* Sr2ZnMnO2S2 (space group P3m1): r2SCAN C11 114 GPa, C12 52.5 GPa, C13 48.1 GPa, C33 90.4 GPa, C44 35.8 GPa, C14 -0.5 GPa
* HfAuZn11 (space group C2/m): r2SCAN C46 -2.2 GPa
* La3AlSe2 (space group Immm): r²SCAN+rVV10 C44 22.2 GPa, C55 68.1 GPa, C66 20.6 GPa
* RbH2I3O9 (space group P1): r2SCAN C45 -1.3 GPa, C46 1.3 GPa, C56 -0.5 GPa